Calculated properties

| compound | system | functional | remark | result |
|---|---|---|---|---|
| antipolar orthorhombic (Pbca) ZrO2 with Sr on 3.12% of the cation sites and compensating vacancies on 1.56% of the O sites | clamped to the polar phase's (111) plane at -2% biaxial strain, in its own lowest orientation, one quasi-random Zr31SrO63 cell | r²SCAN | not checked against measurements | shortest pseudocubic lattice parameter 5.025 angstrom; intermediate axis length of the pseudocubic unit cell 5.092 angstrom; longest pseudocubic lattice parameter 5.246 angstrom |
| elementary step *CuO → *Cu + *O on Cu(111) | - | RPBE//rev-vdW-DF2 | the saddle has no imaginary mode on a rigid slab | activation energy from the adsorbed reactant 0.07 eV |
| gaseous Te(iPr) | name: isopropyltellurium | B2GP-PLYP-D3(BJ)//ωB97X-D3(BJ) | not checked against measurements; an electronic state is unsure | anion vertical detachment energy 1.72 eV |
| bare C54-TiSi2(001) | surface Si atom (bonded to 2 Si and 4 Ti, and to C of the adsorbate; level with the adsorbate-free surface's top heavy atom) beside intact adsorbed CF3COOH, coverage 0.64 per nm² | r2SCAN on r2SCAN+rVV10 geometries | the thin slab distorts; the surface is metastable, as it has a lower form | Si Bader charge (ground state) 0.07 e; QTAIM charge of Si in the presence of the core hole, including the hole's charge -0.60 e |